Simulation summary

Within GGA-PBEsol, Li$_{2}$CeBr$_{2}$Cl$_{4}$ (No. 12) is found to have a ΔE(f → empty bands) in the Hubbard-I limit of 0.1 eV.